First-principles data

- Au₂NiMo (P4mm, tetragonal): PET-OMat-S (machine-learned potential) Voigt–Reuss–Hill shear modulus 39.54 GPa, E_Hill 109.9 GPa, stiffness matrix element C11 266.4 GPa, stiffness matrix element C12 115.2 GPa, stiffness matrix element C13 137.8 GPa, stiffness matrix element C33 189.1 GPa
- ordered MgZr₀.₅Ti₀.₅, film, in (110) orientation,, about 8 Å thick, with Ag for the outermost Mg: HSE calculated band gap 0.00 eV
- Zn₂HgCdTe₄ (Cm, monoclinic): HSE minimum nearest-neighbour distance 2.654 Å
- ZnZr₂Si (C2, monoclinic): r²SCAN+rVV10 density of states N(E) averaged over approximately EF ± 0.4 eV 0.590 states/eV per atom
- In₃Hf₂Mg (100) (Cmmm, orthorhombic), 8.3 Å film: r²SCAN+SOC (remark: doubtful: it includes the strain energy of another functional's geometry) E_surf 1.49 J/m^2
- Al₆GaZn₅Hf₄ (Fmmm, orthorhombic), middle pair: r²SCAN+SOC (remark: doubtful: it includes the strain energy of another functional's geometry) pair interaction energy (negative = attractive) 0.006 eV
- Fe₃RuTi₄ (P4/mmm, tetragonal): r²SCAN+rVV10 density of states N(E) averaged over approximately EF ± 0.2 eV 0.221 states/eV per atom
- Sn₂CaTe₃ (100) (Immm, orthorhombic), 11.2 Å film: r²SCAN (remark: doubtful) E_surf 0.41 J/m^2
- Mo₂WGe₄Si₂ (010) (Fmm2, orthorhombic), 12.1 Å film: HSE (remark: doubtful: it includes the strain energy of another functional's geometry) E_surf 1.98 J/m^2
- SnPd₁₄Ti (P4/mmm, tetragonal): HSE density of states N(E) averaged over approximately EF ± 0.4 eV 0.628 states/eV per atom
- In₃RuY (Pm3̄m, cubic), substitutional cobalt on the ruthenium site, 1 in 6: GGA-PBEsol density of states N(E) averaged over approximately EF ± 0.4 eV 0.464 states/eV per atom
- In₅NP₄ (Cm, monoclinic), neutral phosphorus monovacancy (site 3 of 4), 30-atom cell: HSE calculated ε(lowest unoccupied) − ε(highest occupied) 0.000 eV